Simulation summary

PBEsol gives the band of the rock of CH3 bonded to C (mixed with the C-C stretch of CH3 bonded to C; 2 modes per cell) at the reacting site before the step O-Ru(EtCp)* + N2H4 → O-Ru(NHNH2)* + EtCpH (earlier: Ru(EtCp)(dmpd) binds at O-H and loses dmpd as Hdmpd; dmpd = 2,4-dimethylpentadienyl) on SiO2(101) (α-cristobalite, 4.9 single silanols/nm²) (computational cell 1.6 nm² in area) (remark: not checked against measurements; another conformer than in r2SCAN+rVV10; rough, from few k-points) an absolute IR intensity A per cell (E ∥ surface, both directions summed) of 2.5 km/mol.
rev-vdW-DF2 predicts that the band of the antisymmetric deformation of CH3 bonded to C (8 modes per cell) at the reacting site after the step SiH3(NiPr2) → SiH3* + NiPr2* on clean Ru(0001) (computational cell 1.0 nm² in area) (remark: not checked against measurements; the product may have lower forms) has an out-of-plane IR intensity per cell of 11 km/mol.
r²SCAN+rVV10 gives the band of the bend of OH bonded to Ga and In (the 3rd highest in wavenumber of 3 such; one mode per cell) at the reacting site after the step O-H* + MoO2Cl2 → O-MoO2Cl* + HCl on InGaZnO4 (amorphous, surface OH: 6.9 nm⁻²) (computational cell 1.2 nm² in area) (remark: not checked against measurements; one small patch, and a learned potential made the glass; the product may have lower forms) an out-of-plane IR intensity per cell of 4.1 km/mol.
PBEsol gives the band of the C-C stretch of CH2 bonded to C and Si (mixed with the C-C stretch of CH3 bonded to C; rock of CH3 bonded to C; the lower in wavenumber of 2 such; one mode per cell) at the reacting site after the step O-H* + Si(nPr)Cl3 → O-Si(nPr)Cl2* + HCl on hydroxylated monoclinic HfO2(-111), with 2.3 terminal OH and 2.3 bridging OH per nm² (1.3 nm² cell) (remark: not checked against measurements; the product may have lower forms; rough, from few k-points) an absolute IR intensity A per cell (E ∥ surface, both directions summed) of 24 km/mol.
PBEsol gives the band of the rock of NH2 bonded to Si (one mode per cell) at the reacting site after the step N-H* + SiH3(NiPr2) → N-SiH3* + HNiPr2 on (0001) surface of β-Si3N4 bearing 6.0 NH2 and 6.0 NH per square nanometer (computational cell 1.5 nm² in area) (remark: not checked against measurements; the product may have lower forms; rough, from few k-points) an absolute IR intensity A per cell (E ∥ surface, both directions summed) of 140 km/mol.
r²SCAN+rVV10 predicts that the band of the C-C stretch of CH bonded to two C and Hf (mixed with the bend of CH bonded to two C and Hf; the higher in wavenumber of 2 such; 2 modes per cell) at the reacting site after the step HfCp(NMe2)3 → Hf(C5H5)(NMe2)2* + NMe2* on clean (100) face of silicon with p(2×2)-ordered buckled dimers (computational cell 1.2 nm² in area) (remark: not checked against measurements; the product may have lower forms) has an out-of-plane IR intensity per cell of 1.1 km/mol.
rev-vdW-DF2 predicts that the band of the O-H stretch of hydrogen-bonded OH bonded to two Al (one mode per cell) at the reacting site after the step O-H* + HfCl4 → O-HfCl3* + HCl on hydroxylated α-Al2O3(0001), with 15.3 bridging OH per nm² (1.4 nm² cell) (remark: not checked against measurements; the product may have lower forms) has an out-of-plane IR intensity per cell of 62 km/mol.
r²SCAN+rVV10 predicts that the band of the Si-H stretch of SiH bonded to three C (the higher in wavenumber of 2 such; 2 modes per cell) beside the reacting site before the step SiH4(g) → SiH3* + H* (at two bonded surface atoms (bare Si and bare C)) on otherwise H-covered 4H-SiC(11-20) (1.1 nm² cell) (remark: not checked against measurements) has an out-of-plane IR intensity per cell of 43 km/mol.